At the r²SCAN level, a substitutional N impurity (N_C) in a sheet of C (1 in every 32 substituted) (remark: doubtful) shows a work function of 3.4 eV. When ZrO2 (phase not stated) is measured, the band gap is 5.8 eV. At the HSE03 level, ZrO2 in Pca21 shows a computed band gap of 5.3 eV. According to PBE, the (001) B1 RbCl surface (16.4 Å thick film) (remark: doubtful: it includes the strain energy of another functional's geometry) has a surface energy of 0.1 J/m2. At the PET-OMat-S (machine-learned potential) level, the (001) B20 NiSi surface (6.8 Å thick film) shows a surface energy of 0.9 J/m2. According to HSEsol, the (010) surface of Al5PAs3Sb in Imm2 (8.2 Å film) has a computed smallest direct gap of 1.839 eV. According to PBEsol, Hf3ZrN4 in Cm has a density of states within about 0.4 eV of the Fermi level of 0.250 states/eV per atom. According to PBEsol, Zn2PBr in P3m1 has a volume of 23 Å³/atom. According to PBEsol, PdPt7Ge4Si4 in Cm has a density of states within about 0.4 eV of the Fermi level of 0.254 states/eV per atom. At the LDA (VWN) level, a Br-on-S substitution (Br_S) in Hf2S in P6_3/mmc (1 in every 8 substituted) shows a density of states within about 0.4 eV of the Fermi level of 0.516 states/eV per atom. According to HSE03, the (11-20) surface of GeC5 in P3m1 (5.5 Å film) has an ionization energy of 5.1 eV. At the r²SCAN level, Sn in I4/mmm shows an elastic constant C44 of 20.74 GPa. Measurements on undoped BaTiO3 (P4mm) find a band gap of 3.4 eV. At the PBEsol level, a neutral Ti monovacancy (V_Ti) in BaTiO3 in Pmm2 (30-atom supercell at +1.5% (100) epitaxial strain) shows a computed widest gap near the Fermi level of 2.427 eV and a computed gap between filled and empty levels of 0.000 eV. According to PBE, the (11-20) Sc2CSe surface in R3m (11.4 Å thick film) has a surface energy of 0.1 J/m2. At the PBE level, TiVSi4 in F222 shows an energy of formation of -0.5 eV/atom. At the PBEsol level, the (010) TiSi surface in Cmmm (8.3 Å thick film) shows a surface energy of 1.4 J/m2. At the WC level, the (100) Zn4Se2TeS surface in I-42m (11.4 Å thick film) shows an ionization energy of 4.7 eV. According to LAK, NbWMo2S8 in Pmm2 (remark: doubtful) has a density of states within about 0.4 eV of the Fermi level of 0.221 states/eV per atom. At the PBE0@PBE level, the (001) MgHf2O5 surface in Cmcm (15.7 Å thick film) shows a computed smallest direct gap of 6.194 eV. At the PET-OMat-S (machine-learned potential) level, the (100) SrAg2As2 surface in P4/nmm (8.8 Å thick film) shows a surface energy of 0.6 J/m2. At the PBE level, a neutral Hf monovacancy (V_Hf) in HfZrN in Pmn2_1 (24-atom host supercell, chemical potentials taken from the elemental phases) (remark: doubtful: it includes the strain energy of another functional's geometry) shows a defect formation energy of 3.8 eV. At the HSE06 level, a nanosheet of In3GaTe2Se2 in Cm (1 layer thick) (remark: doubtful) shows an ionization energy of 6.1 eV. At the PBE+D3(BJ) level, a neutral S-on-Sn antisite defect (S_Sn) in TiSnS3Se in P3m1 (24-atom supercell) shows a mean outward shift of the defect site's first shell of neighbours of -0.103 Å and a largest shift of a host atom of 0.108 Å. Measurements on GaP (zinc-blende, F-43m) find a surface energy of 1.9 J/m² ((110) face). According to PBE, the (0001) GaP surface in R-3m (19.3 Å thick film) has a surface energy of 1.4 J/m2. According to PET-OMAD-S (machine-learned potential), TiGeSi in Fdd2 has a volume of 15 Å³/atom. According to r²SCAN, an In-on-Si substitution (In_Si) (site 2 of 3) in ordered Ge0.25Si0.75C in P3m1 (16.7% In substitution) (remark: doubtful) has a net spin moment of the cell of 0.237 μB and a largest spin moment on one atom of 0.082 μB. At the r²SCAN+SOC level, ordered Ta0.5Nb0.5N in Cmc2_1 (remark: doubtful: it includes the strain energy of another functional's geometry) shows an energy of formation of -1.3 eV/atom. Experiment gives SiC (phase not stated) an ionisation energy of 6.5 eV (approximate value). At the r²SCAN+D3(BJ) level, the (100) SiC surface in C2/m (14.9 Å thick film) shows an ionization energy of 4.2 eV. According to PW91, the (11-20) surface of Mn2SbBi in P-6m2 (8.4 Å film) has a density of states within about 0.2 eV of the Fermi level of 0.572 states/eV per atom, a spin polarisation near the Fermi level of -11.09 % and a largest spin moment on one atom of 3.610 μB. According to PBEsol, a (100)-oriented slab of InSb (thickness of about 8 Å, with substitution of the outermost Sb by As) has a density of states within about 0.2 eV of the Fermi level of 0.498 states/eV per atom. According to PBEsol, Nb5Se2S2 in C2/m has an energy of formation of -0.9 eV/atom. At the PET-OMat-S (machine-learned potential) level, VReSi4 in C2/m shows a volume of 13 Å³/atom. At the PBE level, La4Hf3O12 in R-3 (remark: doubtful: it includes the strain energy of another functional's geometry) shows an energy of formation of -3.6 eV/atom.